First-principles data

DFT-HSE06 predicts that Ba2AlGeP (P21/m) has a calculated E_gap of 0.6 eV.

r2SCAN+U predicts that KPuO2 (R-3m) has a minimum plutonium–oxygen bond distance d_min of 2.40 angstrom and a minimum potassium–oxygen bond distance d_min of 2.83 angstrom.